Within GGA-PBEsol, orthorhombic TiVC2 (No. 59) is found to have a shear modulus of 213 GPa and a Young's modulus of 516 GPa.
orthorhombic YTcRu (No. 74) was studied in r²SCAN, where its shear modulus equals 35 GPa and its Young's modulus equals 99 GPa.
Within r²SCAN, trigonal Li3Zn5Al3 (No. 156) is found to have a shear modulus of 13 GPa and a Young's modulus of 35 GPa.
orthorhombic CoRhGa6 (No. 65) was studied in r²SCAN, where its shear modulus equals 64 GPa and its Young's modulus equals 160 GPa.
Sc2O2S (P63/mmc) was studied in r²SCAN, where its shear modulus equals 75 GPa and its Young's modulus equals 193 GPa.
orthorhombic NiPd2ZnAl2 (No. 26) was studied in r²SCAN, where its shear modulus equals 57 GPa and its Young's modulus equals 154 GPa.
tetragonal Ba4FeZnN2 (No. 123) was studied in r²SCAN, where its shear modulus equals 20 GPa and its Young's modulus equals 50 GPa.
Within r2SCAN+U, CsV2O5 (P21/c) is found to have a shear modulus of 18 GPa and a Young's modulus of 45 GPa.